Simulation summary

DFT-PBEsol run on Mo2RhPt [Pmmm] finished: transverse speed of sound in a polycrystal = 3.433 km/s, elastic Debye temperature = 465.4 K
rVV10 run on GaPSe4 [No. 112], at 0.5 GPa finished: calculated band gap = 1.1 eV
PET-OMat-S (machine-learned potential) run on Mg3Zr [No. 187] finished: formation energy = 0.0 eV per atom
DFT-r2SCAN run on NaAgAl2S2Te2 [No. 5] finished: static dielectric constant = 9
DFT-HSE06 run on Ruddlesden-Popper Ba2ZrO4 [No. 139], at 6 GPa finished: calculated smallest direct gap = 4.821 eV
r2SCAN+D3(BJ) run on HfP2O6F2 [P-3m1] finished: formation energy = -3.0 eV per atom
DFT-r2SCAN run on ZrRuTe [No. 216], +1.6% uniaxial strain along [111] (remark: without LO-TO splitting) finished: highest zone-center phonon frequency = 210 cm⁻¹
DFT-PBEsol run on HfTiTaSn [No. 99] finished: bulk modulus = 136 GPa
DFT-PBEsol run on PbGeSi4 [P3m1] finished: formation energy = 0.2 eV per atom
DFT-HSE06 run on ZrNb [No. 227] finished: formation energy = 0.2 eV per atom
DFT-PBEsol run on rhombohedral Al4C3 [R-3m], +3% uniaxial strain along [11-20], other dimensions held finished: calculated smallest direct gap = 1.900 eV
SOGGA11 run on TiPd2 [No. 139], -3% uniaxial strain along [001], other dimensions held (remark: without LO-TO splitting) finished: highest zone-center phonon frequency = 209 cm⁻¹
r2SCAN+SOC run on LaYRu2Co2B4 [No. 21], +0.75% uniaxial strain along [100] finished: density of states within about 0.2 eV of the Fermi level = 0.243 states/eV per atom, energy relative to the unstrained cell = 0.726 meV/atom, uniaxial stress, positive in tension = 2.242 GPa
DFT-PBEsol run on Hg2Pb2AsP2Sb [No. 5] finished: bulk modulus = 50 GPa
DFT-r2SCAN run on rhombohedral KNbO3, +1.5% uniaxial strain along [11-20] finished: lowest optical phonon at the zone centre (negative if imaginary) = 73.93 cm⁻¹, mean lattice thermal conductivity at 300 K = 8.380 W/(m K), lattice thermal conductivity across the c axis at 300 K = 8.501 W/(m K), lattice thermal conductivity along the c axis at 300 K = 8.138 W/(m K), mean lattice thermal conductivity at 300 K with a single isotope of each element = 8.427 W/(m K) [lab value: unstrained KNbO3 (orthorhombic, Amm2): thermal conductivity = 4 W/(m K)]
AM05 run on IrAuCu2 [No. 160] finished: calculated band gap = 0.0 eV
DFT-r2SCAN run on Zr3IrAu2Zn3 [No. 189] finished: volume = 18 Å³ per atom
LDA (VWN) run on Cs2SrZnI2Br4 [No. 139] finished: calculated smallest direct gap = 2.126 eV
PET-OMAD-S (machine-learned potential) run on SnGeSi2O8 [No. 65] finished: shear modulus (Hill average) = 142.9 GPa, Young's modulus (Hill average) = 359.1 GPa, Poisson's ratio (Hill average) = 0.256, longitudinal speed of sound in a polycrystal = 8.820 km/s, transverse speed of sound in a polycrystal = 5.050 km/s, elastic Debye temperature = 795.1 K
r2SCAN-L run on BaInGa3 [No. 119], +1% biaxial strain in the (001) plane finished: volume = 25 Å³ per atom
rVV10 run on GeSe2 [No. 186], -3% biaxial strain in the (0001) plane (remark: without LO-TO splitting) finished: highest zone-center phonon frequency = 247 cm⁻¹
DFT-r2SCAN run on K2ScCl5 [No. 123] finished: density = 1.997 g/cm³, mean distance to the nearest neighbour = 2.725 Å, lattice constant a = 7.130 Å, lattice constant c = 4.913 Å, mean distance from the K site to its 10 nearest neighbours = 3.529 Å
DFT-HSE06 run on CaLaPdZn2 [No. 5] finished: density of states within about 0.4 eV of the Fermi level = 0.520 states/eV per atom, highest zone-centre vibration of the computed cell = 223.8 cm⁻¹, energy of mixing from Ca2PdZn2 and La2PdZn2 in the Immm structure = 7.140 meV/atom
PET-OMAD-S (machine-learned potential) run on Pb3HgSTe3 [No. 160] (remark: doubtful: the cell is unstable against strain in DFT) finished: elastic constant C11 = 54.02 GPa, elastic constant C12 = 45.49 GPa, elastic constant C13 = 37.07 GPa, elastic constant C33 = 63.67 GPa, elastic constant C44 = 1.84 GPa
rVV10 run on Zr2VZn [No. 123] finished: formation energy = -0.1 eV per atom
DFT-r2SCAN run on ordered In0.5Al0.5P [No. 156], at 1 GPa finished: lattice constant a = 3.990 Å, lattice constant c = 6.585 Å, density = 3.726 g/cm³, mean distance to the nearest neighbour = 2.405 Å, shortest distance from P to its first shell of neighbours = 2.355 Å, longest distance from P to its first shell of neighbours = 2.548 Å
PET-OMAD-S (machine-learned potential) run on MgSrCu2 [P63/mmc] (remark: without LO-TO splitting) finished: highest zone-center phonon frequency = 301 cm⁻¹
GFN1-xTB (tight binding) run on ordered In0.5Ga0.5N [No. 115], at 5 GPa finished: volume = 14 Å³ per atom
DFT-PBEsol run on Y4AlGa3O12 [No. 2] finished: mean electron effective mass = 0.49 electron masses
EV93 run on CsCdBiCl6 [No. 149], on the lattice of TlCdBiCl6 finished: mean electronic relative permittivity = 3.003, long-wavelength refractive index (mean over directions) = 1.733, birefringence (extraordinary less ordinary index) = -0.095
MS1 run on V2CrS6 [No. 162] finished: net magnetic moment = 0.4 μB per atom
r2SCAN+D3(BJ)-ATM run on NaPtPO4 [No. 140] finished: mean electronic relative permittivity = 3.151, long-wavelength refractive index (mean over directions) = 1.775, birefringence (extraordinary less ordinary index) = 0.508